Calculated properties

At the r²SCAN shifted to the HSE06 gap + SOC level, PbBiS2F [P4/nmm] shows a refractive index at 589 nm (across c) of 4.65 and a refractive index at 589 nm (along c) of 3.25.
At the DFT-r2SCAN level, Mg2Pt4AlSi3 [P-4m2] shows a formation energy of -0.75 eV per atom.
According to DFT-r2SCAN, Zr2CoNi3Si4 [P-4m2] has a resistivity times mean free path along worst axis of 27.0 ×10⁻¹⁶ Ω m².
At the r²SCAN+rVV10 level, Sb(SO4)F3 [P212121] shows an energy above hull of 0.0 meV/atom, a cohesive energy of 4.01 eV/atom, a density of 3.82 g/cm³ and a formation energy with spin-orbit coupling of -1.791 eV/atom.
According to DFT-r2SCAN, AuGa5 [C2/m] has a calculated band gap with spin-orbit coupling of 0.00 eV.
According to r²SCAN+U shifted to the HSE06 gap, ZrVF6 [Fm-3m] has an onset of direct absorption at 10 per μm of 3.53 eV, a direct absorption at 589 nm of 0.00 per μm and an efficiency of an ideal solar cell 0.5 μm thick by direct absorption of 1.2 %.
According to r²SCAN+rVV10, CsInSnI4 [I4mm] has an electron density of states mass of 0.74 m_e, an effective density of conduction states at 300 K of 1.6e+19 per cm³, a distance to the next conduction band of 0.00 eV, a hole mass of 0.13 m_e, a hole density of states mass of 0.46 m_e and an effective density of valence states at 300 K of 7.8e+18 per cm³.
According to DFT-HSE06, SrAg2TiS4 [I222] has a calculated band gap of 1.02 eV.
At the GW (G0W0@r²SCAN) level, MgGa2SnN4 [I-42m] shows a calculated band gap of 2.62 eV.
At the DFT-r2SCAN level, CrRh [Pmma] shows a magnetic moment of 0.00 μB per atom.
At the DFT-r2SCAN level, NbCuP2 [Pnma] shows a nearest neighbours (Cu–P) of 2.37 Å and a nearest neighbours (Nb–P) of 2.53 Å.
According to r²SCAN + SOC, SrCu4Sn [F-43m] has a valence spin splitting of 6 meV, a conduction spin splitting of 4 meV and a conduction spin splitting coefficient α of 0.33 eV Å.
At the DFT-r2SCAN level, BaMo2H8 [Cm] shows an interband ε2 (3 eV) of 5.9 and an interband ε2 (5 eV) of 5.2.
According to DFT-r2SCAN, BaAu2ZnGa [I-4m2] has an absorption of a small sphere in water (400 to 700 nm) of 20 μm²/μm³ and an absorption of a small sphere in water (700 to 1350 nm) of 5.0 μm²/μm³.
According to r²SCAN+U, Ni6OF11 [Amm2] has a hole mass (along a) of 1.1 m_e.
At the DFT-r2SCAN level, Ba2LuPaO6 [Fm-3m] shows a formation energy of -3.63 eV per atom.
At the DFT-r2SCAN level, Y3ScPd2 [Immm] shows a width of hyperbolic range of 0.00 eV and a mean interband ε2 from 800 to 2500 nm of 29.
According to DFT-r2SCAN, brookite TiO2 [Pbca] has a mean Bader charge (Ti) of 2.37 e and a mean Bader charge (O) of -1.18 e.
According to DFT-r2SCAN, ScHfNi10 [Pmmm] has a calculated band gap of 0.00 eV.
According to DFT-r2SCAN, La2Co3RuAs4 [P-4m2] has an electrons per atom (filled shells, La 5d) of 2.3, an electrons per atom (filled shells, La 4f) of 0.2, a band centre from the Fermi level (filled shells, La 4f) of -1.92 eV, an electrons per atom (filled shells, Co 3d) of 8.0, a band centre from the Fermi level (filled shells, Co 3d) of -1.69 eV and an electrons per atom (filled shells, Ru 4d) of 7.5.
According to DFT-HSE06, MgGa2I8 [C2/m] has a calculated least direct gap of 2.87 eV, a calculated band gap with spin-orbit coupling of 2.45 eV and a calculated least direct gap with spin-orbit coupling of 2.57 eV.
At the DFT-r2SCAN level, ScCoNi [Imma] shows a plasma frequency of 3.40 eV, a rms Fermi velocity of 2.84 ×10⁵ m/s, a resistivity times mean free path of 14.1 ×10⁻¹⁶ Ω m², a lowest plasma frequency of 3.23 eV, a highest plasma frequency of 3.54 eV and a resistivity times mean free path along best axis of 13.0 ×10⁻¹⁶ Ω m².
At the r²SCAN+rVV10 level, LaAs2 [P21/c] shows an elastic constant (C44) of 42.1 GPa, an elastic constant (C55) of 50.2 GPa, an elastic constant (C66) of 49.5 GPa, an elastic constant (C15) of -3.6 GPa, an elastic constant (C25) of -8.7 GPa and an elastic constant (C35) of 11.6 GPa.
At the DFT-r2SCAN level, BaLaPd2P2 [P-3m1] shows a nearest neighbours (Pd–P) of 2.45 Å, a nearest neighbours (La–P) of 3.15 Å and a nearest neighbours (Ba–Pd) of 3.38 Å.